| Compound | Space group | Functional | Remark | E_mix (ref. PdTeI2 and PdSeI2, both P21/m) [meV per atom] |
|---|---|---|---|---|
| Pd2TeSeI4 | No. 6 | LDA | doubtful: it includes the strain energy of another functional's geometry | 6.865 |